Computed values

Compound & Space group & Method & ΔH_f [eV/atom] \\
\hline
HfSbAs & P4/nmm & r2SCAN & -0.6 \\
Mo2O3(PO4)2 & P21/m & r2SCAN & -2.2 \\
C24H30S2Se4 & P-1 & r2SCAN+rVV10 & 0.0 \\
Ni₂AuGa₂ & P4/mbm & r2SCAN & -0.3 \\
Na17Al5O16 & Cm & r2SCAN & -2.2 \\
FrAtCl₂ & R3̄m & r2SCAN+rVV10 & -1.4 \\
La₃GaSi₃ & Imm2 & r2SCAN & -0.8 \\
Co4ZnGa3 & R-3m & r2SCAN & -0.1 \\
Ca2Pt2ZnSn3 & Cm & r2SCAN & -0.8 \\
FePd₅Pt₆ & Immm & r2SCAN & -0.1 \\
CoNi₁₄Rh & Amm2 & r2SCAN & 0.0 \\
Ba₂GaTe & Cmcm & r2SCAN+rVV10 & -1.2 \\
HfMn2Pd8 & C2/m & r2SCAN & -0.5 \\
Y₂AuAs & Cmcm & r2SCAN & -1.3 \\
Li2Cu2ThSe4 & C2/m & r2SCAN & -1.2 \\
MgRhPdZn & F4̄3m & r2SCAN & -0.6 \\
NdSmO₂Se & P3m1 & r2SCAN & -3.3 \\
Zr₃Sb₅ & P4̄n2 & r2SCAN & -0.7 \\
MgNi4Ga3 & R-3m & r2SCAN & -0.4 \\
PdAu₂Zn & P4/mmm & r2SCAN & -0.3 \\
BaPu(BO₃)₂ & R3̄ & r2SCAN+U & -3.1 \\
Na3Bi2InS6 & C2/m & r2SCAN & -0.9 \\
YMn₄P₂ & P4₂/mnm & r2SCAN & -0.8 \\
Sc2MgZrO & P4/mmm & r2SCAN & -1.3 \\